Calculations on Mn6Fe3Co2Ni (space group Cm) with HSEsol yield a density of states within about 0.4 eV of the Fermi level of 0.824 states/eV per atom. With PET-OMAD-S (machine-learned potential), we obtain for Rb2AgRhCl6 (space group Fm-3m) a bulk modulus of 39 GPa. With WC, we obtain for chalcopyrite ZnGeP2 (space group I-42d) (-1.5% biaxial strain in the (110) plane) a hole mass (harmonic mean over directions) of 0.197 m_e. Experimentally, unstrained ZnGeP2 (I-42d) has a hole mass of 0.5 m_e (260 to 430 K, transport). With DFT (r2SCAN), we obtain for Fe6In2SnPb3 (space group Imm2) (pressure: 6 GPa) (remark: not the ground state) a longest distance from In to its first shell of neighbours of 2.645 Å and a change in volume of -6.808 %. Calculations on PtAg (space group R-3m) (pressure: 7.5 GPa) with PET-MAD-S 1.6 (machine-learned potential) yield a volume of 15 Å³/atom. With TPSS, we obtain for an isolated sheet of Ge2Bi2Se5 (biaxial in-plane strain ε = -0.5%) an electron affinity of 4.8 eV. With rVV10, we obtain for Ti2NbMoSe8 (space group Cm) (+1% biaxial strain in the (100) plane) a computed band gap of 0.0 eV. Calculations on SrPdIrAl5 (space group Imm2) with DFT-PBEsol yield a density of states within about 0.2 eV of the Fermi level of 0.414 states/eV per atom, a shear modulus (Hill average) of 41.53 GPa, a Young's modulus (Hill average) of 106.7 GPa, a Poisson's ratio (Hill average) of 0.285, a longitudinal speed of sound in a polycrystal of 4.876 km/s and a transverse speed of sound in a polycrystal of 2.674 km/s. Calculations on Zr5TaSiC3 (space group P3m1) (keeping the Ti5TaSiC3 lattice) with DFT-PBEsol yield a reflectance at 589 nm of 51.46 %, a refractive index at 589 nm of 3.631, an extinction coefficient at 589 nm of 2.911, a refractive index at 193 nm of 1.662 and an extinction coefficient at 193 nm of 2.264. With MS-PBEl, we obtain for RhAgPtAl5 (space group P3m1) a computed band gap of 0.0 eV. Calculations on PbCd3SeTe3 (space group Pmm2) (+1% biaxial (001) strain at constant perpendicular cell length) with WC (remark: doubtful) yield a hole mass (harmonic mean over directions) of 0.870 m_e. Calculations on BaCaAl4Se4Te4 (space group C222) with DFT-PBEsol yield a hole mass (harmonic mean over directions) of 0.604 m_e.